DFT results

With HSE, we obtain for a N_i-Cl_C pair in 4H-silicon carbide (4H polytype, charge -1, spin 1/2, on the hexagonal site of C, about Cs symmetry, nucleus: C with 4 Si at 1.86 to 1.90 Å, 2.91 Å from the atom with the most spin, mean of 2 alike) an isotropic HFCC for ¹³C of 20.0 MHz, a ¹³C anisotropic hyperfine parameter b (A∥ = a + 2b) of 1.63 MHz, a net spin within the atom's Voronoi cell of 0.029 electrons, a s-projected spin magnetization within the atom's PAW sphere of 0.003 electrons and a p-projected spin magnetization within the atom's PAW sphere of 0.004 electrons.
With DD-PBE0 on HSE06 geometries, we obtain for a Va_C-Si_C pair in carbon (C) (space group Fd-3m, cubic) (charge 0, spin 1, about D3d symmetry, nucleus: C with 4 C at 1.54 to 1.56 Å, 2.49 Å from the atom with the most spin, mean of 6 alike) an isotropic HFCC for ¹³C of 3.48 MHz, a ¹³C anisotropic hyperfine parameter b (A∥ = a + 2b) of 1.09 MHz and a net spin within the atom's Voronoi cell of 0.015 electrons.